| Formula | Space group | System | Functional | Remark | WF [eV] |
|---|---|---|---|---|---|
| Mn2Sb | P4/nmm | (100) facet, 9.7 Å thick film | RPBE | not the ground state | 3.79 |
| Bi2Sb2SeTe5 | - | Sn_Sb in a sheet, 1 in every 4 substituted | HSE06 | doubtful | 5.08 |
| NiPtRu2 | C2/m | (010) facet, 8.1 Å thick film | r²SCAN+rVV10 | - | 4.86 |
| BNi2 | I4/mcm | (101) facet, 4.8 Å thick film | PBE | - | 5.00 |